DFT results

## gas-phase ion-pair formation e⁻ + Rh(OMe) → Rh⁺ + OCH3⁻ + e⁻
PBE0-D3(BJ)//ωB97X-D3(BJ) results
remark: not checked against measurements; an atom's spin-orbit lowering may be too small
thermodynamic threshold energy at 0 K: 8.53 eV

## polar dissociation of an isolated TiBr₂ molecule to TiBr⁺ and Br⁻ by electron impact
PBE0-D3(BJ)//ωB97X-D3(BJ) results
remark: not checked against measurements
thermodynamic threshold energy at 0 K: 8.08 eV

## gas-phase dissociative ionization e⁻ + HfCl2(NEt2) → HfCl2 + NEt2⁺ (rearranged) + 2 e⁻
ωB97M-V//ωB97X-D3(BJ) results
remark: not checked against measurements
thermodynamic threshold energy at 0 K: 9.01 eV

## gas-phase dissociative ionization e⁻ + YCp2 → YCp + Cp⁺ + 2 e⁻
r2SCAN-D4//ωB97X-D3(BJ) results
remark: not checked against measurements; a ground state's spin is unsure
thermodynamic threshold energy at 0 K: 12.66 eV

## the gas-phase ion-pair formation e⁻ + SiH(NsBu2) → SiH⁻ + NsBu2⁺ (rearranged) + e⁻
PBE0-D3(BJ)//ωB97X-D3(BJ) results
remark: not checked against measurements
thermodynamic threshold energy at 0 K: 7.04 eV

## gas-phase dissociative ionization e⁻ + SiCl3(OMe) → SiCl2(OMe) + Cl⁺ + 2 e⁻
PBE0-D3(BJ)//ωB97X-D3(BJ) results
remark: not checked against measurements
thermodynamic threshold energy at 0 K: 17.67 eV

## ionizing electron–Mo(C₂H₄)(CO) collision producing Mo(C₂H₄) + CO⁺ + 2e in the gas phase
r2SCAN-D4//ωB97X-D3(BJ) results
remark: not checked against measurements; a ground state's spin is unsure
thermodynamic threshold energy at 0 K: 15.30 eV

## the gas-phase dissociative electron attachment e⁻ + Al(OAc)2 → Al(OAc) + OAc⁻
ωB97M-V//ωB97X-D3(BJ) results
remark: not checked against measurements
thermodynamic threshold energy at 0 K: 0.49 eV

## SiH₂(CF₃)⁻ formation by electron attachment to gas-phase SiH₃(CF₃) with loss of a neutral hydrogen atom
r2SCAN-D4//ωB97X-D3(BJ) results
remark: not checked against measurements
thermodynamic threshold energy at 0 K: 1.69 eV

## the gas-phase dissociative ionization e⁻ + InBr3(C2H4) → InBr2(C2H4) + Br⁺ + 2 e⁻
B2GP-PLYP-D3(BJ)//ωB97X-D3(BJ) results
remark: not checked against measurements
thermodynamic threshold energy at 0 K: 14.97 eV

## formation of the CF₃SO₃⁺/H⁻ ion pair (cation rearranged) in electron collisions with free CF₃SO₃H molecules, parent molecule: trifluoromethanesulfonic acid
r2SCAN-D4//ωB97X-D3(BJ) results
remark: not checked against measurements
thermodynamic threshold energy at 0 K: 12.27 eV

## AlH(NH₂)⁺ formation from gas-phase AlH₂(NH₂) (e⁻ + AlH₂(NH₂) → AlH(NH₂)⁺ + H + 2e⁻)
r2SCAN-D4//ωB97X-D3(BJ) results
remark: not checked against measurements
thermodynamic threshold energy at 0 K: 10.49 eV

## gas-phase Zr(NH₂)₂⁺ production via e⁻ + Zr(NH₂)₃ → Zr(NH₂)₂⁺ + NH₂ + 2e⁻
B2GP-PLYP-D3(BJ)//ωB97X-D3(BJ) results
remark: not checked against measurements
thermodynamic threshold energy at 0 K: 10.47 eV

## Nb(SH)₄⁺ + SH⁻ channel in the electron-impact ion-pair dissociation of gas-phase Nb(SH)₅
B2GP-PLYP-D3(BJ)//ωB97X-D3(BJ) results
remark: not checked against measurements
thermodynamic threshold energy at 0 K: 7.15 eV

## the gas-phase ion-pair formation e⁻ + TeCl(SH) → Te(SH)⁺ + Cl⁻ + e⁻
r2SCAN-D4//ωB97X-D3(BJ) results
remark: not checked against measurements; a ground state's spin is unsure
thermodynamic threshold energy at 0 K: 7.49 eV

## gas-phase ion-pair formation e⁻ + GaCl2(NMe3) → GaCl(NMe3)⁺ + Cl⁻ + e⁻
ωB97M-V//ωB97X-D3(BJ) results
remark: not checked against measurements
thermodynamic threshold energy at 0 K: 6.75 eV

## the gas-phase dissociative electron attachment e⁻ + SiF2(NH3) → SiF(NH3) + F⁻
CCSD(T)//ωB97X-D3(BJ) results
remark: not checked against measurements
thermodynamic threshold energy at 0 K: 3.17 eV

## gas-phase dissociative ionization e⁻ + Mg(OH)(OiPr) → Mg(OH) + OiPr⁺ (rearranged) + 2 e⁻
ωB97M-V//ωB97X-D3(BJ) results
remark: not checked against measurements
thermodynamic threshold energy at 0 K: 9.69 eV

## the gas-phase dissociative ionization e⁻ + NMe2Pr → CH3NCH2CH2CH3⁺ (rearranged) + CH3 + 2 e⁻, parent molecule: N,N-dimethylpropylamine
PBE0-D3(BJ)//ωB97X-D3(BJ) results
thermodynamic threshold energy at 0 K: 8.28 eV

## the gas-phase dissociative ionization e⁻ + CH2FCHF → CH2F⁺ + CHF + 2 e⁻, parent molecule: 1,2-difluoroethyl radical
ωB97M-V//ωB97X-D3(BJ) results
remark: not checked against measurements
thermodynamic threshold energy at 0 K: 12.68 eV

## the gas-phase dissociative ionization e⁻ + Fe(CO)3(NMe3) → Fe(CO)2(NMe3)⁺ + CO + 2 e⁻
ωB97M-V//ωB97X-D3(BJ) results
remark: not checked against measurements; far from the other functionals; a ground state's spin is unsure
thermodynamic threshold energy at 0 K: 6.88 eV

## Mn(CO)₄⁻ formation by electron attachment to gas-phase MnH(CO)₄ with loss of a neutral hydrogen atom
ωB97M-V//ωB97X-D3(BJ) results
remark: not checked against measurements; far from the other functionals; the double hybrid and the other functionals disagree
thermodynamic threshold energy at 0 K: 0.93 eV

## gas-phase DEA reaction SbOF + e⁻ → SbF + O⁻
PBE0-D3(BJ)//ωB97X-D3(BJ) results
remark: not checked against measurements
thermodynamic threshold energy at 0 K: 3.13 eV

## gas-phase dissociative ionization e⁻ + LaHEt2 → LaHEt⁺ + C2H5 + 2 e⁻
ωB97M-V//ωB97X-D3(BJ) results
remark: not checked against measurements
thermodynamic threshold energy at 0 K: 7.76 eV